DFT results

bare C54-TiSi2(001), surface Ti atom (bonded to 7 Si, and to Cl and 2 Si of the adsorbate; 0.1 Å above the adsorbate-free surface's top heavy atom) beside reacted Si2Cl6 (split into Cl2Si2 (on Si and Ti), 3 × Cl (on Ti) and Cl (on Si and Ti)), coverage 0.64 per nm²; RPBE ΔSCF on r²SCAN+rVV10 geometries (remark: its lab check passed, but had no case like this; the thin slab distorts; the surface is metastable, as it has a lower form; its calibration, in a metal, may not carry over; other products may be lower); Fermi-referenced Ti 2p3/2 XPS binding energy calibrated to a single measured peak: 454.00 eV
MIM structure with a monoclinic HfO2(010) dielectric and TiN(001) electrodes, Ti atom (bonded to 6 N at 2.07 to 2.17 Å; bonded to the added N; in the electrode's outer plane) at interstitial N (2.1 Å into the monoclinic HfO2(010) from the electrode's outer plane) in a stack; PBEsol ΔSCF on r²SCAN geometries (remark: atoms' shifts narrowly missed their lab check; one small model of the interface; the stack has a lower, rebuilt form; includes a wider rearrangement of the stack; atoms move off their sites); XPS binding energy of Ti 2p3/2 with respect to the Fermi level, calibrated to a single experimental line: 455.74 eV; Ti 2p core-level shift (CLS) referenced to the mean binding energy within the electrode in the absence of the defect: 0.22 eV; initial-state contribution to the Ti 2p core-level shift relative to the mean line position inside the electrode without the defect: 0.26 eV; core-hole relaxation part of the Ti 2p chemical shift with respect to the average line inside the electrode in the pristine structure: -0.04 eV
TiN(111) with a mixed O/OH termination (O:OH = 2:1) filling all sites of the next N layer, surface Ti atom (bonded to 3 O, and to 2 O of the adsorbate; 0.8 Å above the adsorbate-free surface's top heavy atom) beside reacted O3 (split into O (on Ti) and O2 (on Ti)), coverage 1.08 per nm²; PBEsol ΔSCF on r²SCAN+rVV10 geometries (remark: its lab check passed, but had no case like this; an idealized termination; its calibration, in a metal, may not carry over; other products may be lower); Fermi-referenced Ti 2p3/2 XPS binding energy calibrated to a single measured peak: 455.88 eV